1. Y₃ScAg₆ in Amm2, #38: PET-MAD-S 1.6 (machine-learned potential) shear modulus (Hill average) 28.48 GPa, Young's modulus (Hill average) 75.28 GPa, highest zone-centre vibration of the computed cell 181.7 cm⁻¹, energy of mixing from Sc2Ag3 and Y2Ag3 in the I4/mmm structure 9.793 meV/atom, Poisson's ratio (Hill average) 0.322, longitudinal speed of sound in a polycrystal 3.834 km/s
2. Rb₄AuBr₃ in Cmmm, #65: MACE-MPA-0 (machine-learned potential) shear modulus (Hill average) 6.63 GPa, Young's modulus (Hill average) 16.94 GPa, Poisson's ratio (Hill average) 0.277, longitudinal speed of sound in a polycrystal 2.373 km/s, transverse speed of sound in a polycrystal 1.317 km/s, elastic Debye temperature 125.4 K
3. CaPb₂SnTe₄ in P2/m, #10: PET-OMat-S (machine-learned potential) shear modulus (Hill average) 20.19 GPa, Young's modulus (Hill average) 51.86 GPa, Poisson's ratio (Hill average) 0.284, longitudinal speed of sound in a polycrystal 3.196 km/s, transverse speed of sound in a polycrystal 1.754 km/s, elastic Debye temperature 179.2 K
4. ordered Hg₀.₂₅Zn₀.₇₅Se₀.₂₅Te₀.₇₅ in P3m1, #156: Stillinger-Weber (force field) shear modulus (Hill average) 20.01 GPa, Young's modulus (Hill average) 53.47 GPa, elastic constant C11 77.30 GPa, elastic constant C12 40.73 GPa, elastic constant C13 40.23 GPa, elastic constant C33 93.60 GPa